Computed values

transition-state theory on HSE06-D3(BJ)//r2SCAN+rVV10 predicts that tetrakis(ethylmethylamido)hafnium adsorbed on a full inhibitor layer of bis(dimethylamino)dimethylsilane (bound by SiMe2(NMe2)2 + H* → SiC4H12N* + C2H7N; 2.1 per nm²), less one molecule per cell, on amorphous SiO2 with 4.1 OH/nm² (surface cell area 1.45 nm², p = 10 Pa) (remark: not checked against measurements; one patch of a glass that a learned potential made; the reference layer relaxed to a lower form; the slab has a lower form; with estimated vibrations) has a log10 of the equilibrium fractional coverage by the intact molecule, ignoring reactions (250 °C) of -7.7.